When monoclinic ordered Y$_2$ZnSn$_{0.5}$Si$_{0.5}$N$_4$ (No. 8) is calculated with r2SCAN (remark: doubtful: it includes the strain energy of another functional's geometry), the mixing enthalpy with respect to Pm Y$_2$ZnSnN$_4$ and Pm Y$_2$ZnSiN$_4$ is -7.478 meV/atom.